First-principles data

Crystal  Symmetry  System  Theory  Result
CdMnTe2  No. 164  (11-20) surface plane, 6.1 Å film  LDA  WF 4.94 eV
Sb4S3SeTe2  No. 6  2D slab, 3 layers  PET-OMat-S+D3(BJ) (machine-learned potential)  cleavage energy 0.35 J m-2
Hf2Zr2N3  No. 160  (11-20) surface plane, 4.8 Å film  PBE  WF 3.31 eV
scheelite-type lutetium orthovanadate  No. 88  (001) surface plane, 5.5 Å film  PBEsol  ionization potential (IP) 7.42 eV